Computed values

formula, system, theory, result
polar orthorhombic (Pca21) Hf0.5Zr0.5O2 with Sr on 3.12% of the cation sites and compensating vacancies on 1.56% of the O sites, "clamped to the polar phase's (001) plane at -3% biaxial strain, in its own lowest orientation, one quasi-random Zr16Hf15SrO63 cell", r²SCAN+rVV10, "volume per cation 33.22 Å3; average in-plane stress (positive = tensile, negative = compressive) -4.9 GPa"
polar orthorhombic (Pca21) Hf0.5Zr0.5O2 with Mg on 6.25% of the cation sites and Nb on 12.5% of the cation sites, "stress-free, one quasi-random Hf13Zr13Nb4Mg2O64 cell, lowest unconstrained path found for polarization reversal in 32 formula units", r²SCAN+rVV10, V/N_cation at the transition state 33.50 Å3; theoretical band gap (at the transition state) 3.47 eV